Calculated properties

Crystal  Symmetry  System  Functional  Result
Al5S6  No. 12  -  PET-OMat-S (machine-learned potential)  GH 39.33 GPa; isotropic Young's modulus in the Voigt–Reuss–Hill (VRH) scheme 98.28 GPa; ν_VRH 0.250; longitudinal acoustic velocity (polycrystalline average) 6.515 km/s; transverse elastic wave velocity in the polycrystal 3.764 km/s; elastic Debye temperature θD 476.5 K
MoNiSi7W3  No. 25  -  optPBE-vdW  atomic volume 16 A^3/atom
AuGa3Zr2  No. 166  -  SOGGA11  formation energy from the elements -0.5 eV/atom
Br5ClO6Os3  No. 42  +2% [100] uniaxial strain  r²SCAN+D3(BJ)  atomic volume 21 A^3/atom
ordered Mg0.5Zn0.5In  No. 166  -  DFT (LDA)  calculated energy gap 0.0 eV
Ca2H2O3  No. 164  +0.8% [11-20] uniaxial strain  DFT (LDA)  electron effective mass m* 0.50 m_e
Ba2Ir3Pt  No. 15  -  PET-OMat-S (machine-learned potential)  bulk elastic modulus 117 GPa
C14H14Cl2N2OZn  No. 2  under 3 GPa  DFT (r2SCAN)  calculated energy gap 1.9 eV
Cu2Nb  No. 71  -  WC  lowest optical-branch frequency at the BZ center (negative for an imaginary mode) 135.0 1/cm
LuNa2ScTe4  No. 10  -  hybrid DFT (HSE06)  atomic volume 30 A^3/atom
GeLaPtSi  No. 63  -  optB88-vdW  DOS near EF (about ±0.2 eV) 0.338 states/eV per atom
NiPSbZr2  No. 194  (0001) in-plane biaxial strain of +1.2%  v2-sregTM  DOS near EF (about ±0.2 eV) 0.552 states/eV per atom